formula  space group  case  method  result
LaPt4Al3  R-3m  ε_biax = +2.25% in the (11-20) plane, all other strains zero  r²SCAN-L  density of states within about 0.2 eV of the Fermi energy 0.270 states/eV per atom
SrLaAg2Sn2  P-3m1  -  PBEsol  density of states within about 0.2 eV of the Fermi energy 0.463 states/eV per atom; Voigt–Reuss–Hill shear modulus 29.81 GPa; polycrystalline Young's modulus (Hill) 74.73 GPa; elastic modulus C11 117.6 GPa; elastic modulus C12 29.57 GPa; elastic modulus C13 35.23 GPa
antiperovskite La3CSn  -  -  LDA (VWN)  density of states within about 0.2 eV of the Fermi energy 0.542 states/eV per atom
MnRh2Al3  P4/mmm  -0.75% biaxial strain in the (001) plane  HISS  density of states within about 0.2 eV of the Fermi energy 0.203 states/eV per atom; spin polarization near the Fermi level -40.42 %; max. atomic spin moment ms 3.819 Bohr magnetons; E_strain 1.242 meV per atom; direction-averaged in-plane stress σip (positive for tension) -1.851 GPa
BaGeO  R-3m  at the lattice parameters of BaGeF  vdW-DF-cx  density of states within about 0.2 eV of the Fermi energy 0.346 states/eV per atom
YNiCdSi2  I-4m2  -  r2SCAN  density of states within about 0.2 eV of the Fermi energy 0.227 states/eV per atom
NiAg8  I4/mmm  -  SOGGA  density of states within about 0.2 eV of the Fermi energy 0.333 states/eV per atom
HfTiNbSn  P4mm  -  r2SCAN  density of states within about 0.2 eV of the Fermi energy 0.645 states/eV per atom; ⟨vF⟩ 3.966 10⁵ m/s; direction-averaged Drude plasma frequency 3.877 eV; ωp (basal plane) 3.955 eV; Drude plasma energy ħω_p along the c axis 3.716 eV; bulk resistivity × MFP, directional mean 14.36 10⁻¹⁶ Ω m²
1T-NiTe2  P-3m1  -  HSEsol+SOC  density of states within about 0.2 eV of the Fermi energy 0.407 states/eV per atom; ⟨vF⟩ 6.351 10⁵ m/s
LaZnPb  P6_3mc  -  WC  density of states within about 0.2 eV of the Fermi energy 0.697 states/eV per atom
TiAu4  I4/m  ε_[100] = -0.75%, uniaxial  r²SCAN+SOC  density of states within about 0.2 eV of the Fermi energy 0.626 states/eV per atom
SrTiPt2In  I-4m2  at the lattice parameters of SrTiPt2Al  WC  density of states within about 0.2 eV of the Fermi energy 1.006 states/eV per atom
CuAl5  C2/m  -  HSE06  density of states within about 0.2 eV of the Fermi energy 0.360 states/eV per atom
MgAgInAl  Cm  -  PBEsol  density of states within about 0.2 eV of the Fermi energy 0.266 states/eV per atom; ⟨vF⟩ 10.22 10⁵ m/s; Voigt–Reuss–Hill shear modulus 25.24 GPa; polycrystalline Young's modulus (Hill) 66.47 GPa; direction-averaged Drude plasma frequency 6.283 eV; bulk resistivity × MFP, directional mean 14.04 10⁻¹⁶ Ω m²
B20 PtAl  P213  +0.8% biaxial strain in the (111) plane  PBEsol  density of states within about 0.2 eV of the Fermi energy 0.206 states/eV per atom; E_strain 1.780 meV per atom; direction-averaged in-plane stress σip (positive for tension) 2.406 GPa
Ta2NbB6  P6/mmm  -  r2SCAN  density of states within about 0.2 eV of the Fermi energy 0.311 states/eV per atom